Computed values

Crystal & Symmetry & Case & Method & Remark & Result \\
\hline
rosiaite-type SrSb$_{2}$O$_{6}$ & - & - & r²SCAN & - & lattice thermal conductivity along the a axis at 300 K from the Boltzmann transport equation with r2SCAN 12.99 W/(m K); b-axis κ$_{l}$ at T = 300 K obtained by solving the BTE with the r²SCAN functional 12.99 W/(m K); c-axis phonon thermal conductivity κ$_{ph}$ at T = 300 K (Boltzmann transport equation, r²SCAN meta-GGA) 4.89 W/(m K); κ-weighted median phonon MFP (r2SCAN, BTE, 300 K) 37.4 nm; average LTC at 300 K excluding isotope scattering, from r2SCAN Boltzmann transport calculations 10.35 W/(m K); four-phonon contribution to the total scattering rate of heat-carrying phonons at 300 K (BTE, r2SCAN) 4.8 % \\
SrCa$_{3}$O$_{4}$ & Pm-3m & - & DD-r²SCANH with spin-orbit coupling & - & excess of the smallest direct bandgap over the fundamental bandgap at the DD-r2SCANH level 0.00 eV \\
GdY$_{2}$Ni$_{9}$(01-12) surface & R-3m & - & r²SCAN & - & work function φ 3.69 eV \\
MgZn$_{4}$Te$_{5}$ & I-4 & temperature: 900, bands: hse06, carriers: electrons, doping: 19 & strained cells' stresses (r²SCAN+rVV10) & - & longitudinal elastic constant supplied to AMSET 78 GPa \\
Ta3WSe2S6 & Imm2 & - & rev-vdW-DF2 & - & heat of formation -0.98 eV atom⁻¹ \\
ZrCuCd$_{2}$ & I4/mmm & - & r²SCAN & - & incompressibility 99 GPa \\
La$_{2}$Ga$_{2}$Sn$_{3}$ & C2/m & - & r²SCAN & - & calculated density 6.66 g cm⁻³; formation energy with respect to competing phases 94 meV/atom; atomization energy per atom 3.93 eV atom⁻¹; total DOS at the Fermi energy 0.44 per eV per atom \\
perovskite NdCrO$_{3}$ & - & - & r²SCAN+U & 4f moments left out & magnetic moment per atom 0.00 Bohr magnetons per atom \\
YTaGe & P4/nmm & wavelength: 800, thickness: 10 & r²SCAN+rVV10 & - & b* value -1; chroma √(a*² + b*²) 3; integrated solar absorptance A$_{sol}$ of an optically flat surface 51 %; T$_{vis}$ (daylight, 10 nm thick film) 26 %; spectral bandwidth of optical hyperbolicity 0.00 eV; reflectance contrast between polarisations at 800 nm 6 points \\
Ti4AlC2 & Cmcm & - & r²SCAN, quasi-harmonic to first order & - & average linear CTE at 300 K (r2SCAN) 6.5 10⁻⁶/K; r²SCAN mean coefficient of linear thermal expansion (CLTE) between 300 and 1000 K 7.77 10⁻⁶/K; average Grüneisen parameter at 300 K (r2SCAN) 1.29; thermal pressure coefficient αK_T at 300 K calculated with r²SCAN 3.22 MPa/K \\
Cd$_{5}$SeS$_{4}$(121) surface & I-4 & - & r²SCAN+rVV10 & may be polar & surface energy per unit area 0.74 J m⁻² \\
Mn$_{3}$Co$_{4}$Si & I4/mmm & - & r²SCAN, from the optical spectrum & - & free-carrier plasma frequency ω$_{p}$ 2.90 eV \\